compound  system  method  remark  result
CsCl-type RhAl(110) with an ordered adlayer of one O atom per primitive surface cell  primitive surface cell  r²SCAN  the layer's order was imposed  mean length of the Al–O bonds joining the added atoms to the substrate 1.77 angstrom; mean length of the Rh–O bonds joining the added atoms to the substrate 2.20 angstrom
am-Ga2O3  O atom (neighbours Ga at 1.84 Å (which has 3 O), Ga at 1.88 Å (5 O), Ga at 1.98 Å (3 O); 2.39 Å from the defect) at an O vacancy holding one H (charge 0; as H on metal; the missing O was bonded to 3 Ga; nearest metals Ga at 2.2 Å, Ga at 2.4 Å, Ga at 2.6 Å, Ga at 3.1 Å and Ga at 3.3 Å)  HSE06 on r2SCAN geometries  not checked against measurements; a learned potential made the glass; this form is never the stable one in HSE06  A_iso(¹⁷O) -87.0 MHz; ¹⁷O hyperfine tensor eigenvalue closest to zero -76.0 MHz; principal value of A(¹⁷O) with the second-largest magnitude -77.0 MHz; principal ¹⁷O hyperfine coupling constant of largest magnitude -107 MHz
amorphous hydrogenated silicon with 10 at.% hydrogen content (simulated as H12Si108)  one CH4 molecule, at one cell's bottleneck, in a ring of 9 Si atoms, centred 1.64 Å from the nearest atom of the undisturbed glass, closest contact H to H 1.96 Å  r2SCAN on r2SCAN+rVV10 geometries  not checked against measurements; a learned potential made the glass; bonds of the glass change; a lower path may be missing  E_a for permeation (highest transition state on the easiest route through the glass vs. the free gas) 6.22 eV; migration energy E_m (deepest site to the peak of the lowest-barrier path across the glass) 5.89 eV
bare Mo(110) versus amorphous SiO2 with 4.1 OH per nm²  initial uptake of MoOCl4 after the inhibitor ethanol (100 Pa; a layer with a one-molecule gap in each cell wherever it stays), precursor at 10 Pa  transition-state theory on optB88-vdW//r2SCAN+rVV10 (no better than guessing on published processes)  r2SCAN+rVV10 missed its lab check on sticking probabilities; first steps on ideal surfaces, not a film's selectivity; one patch of a glass that a learned potential made; the slab has a lower form; this approach missed its lab check on selectivity; uptake on Mo(110) is rough  log10(R_Mo(110)/R_SiO2) for uptake at 250 °C 1.1